[HSE] Si vacancy near the SiO2/Si0.75Ge0.25(001) interface (Si0.75Ge0.25 strained to Si), depth in Si0.75Ge0.25 = 0.9 Å, relative to interface 1 (remark: one site in one model; the defect moves or rebonds away from this site; includes a wider rearrangement of the stack; this method missed its lab check): 0/-1 trap level above the Si0.75Ge0.25 valence band edge = 0.65 eV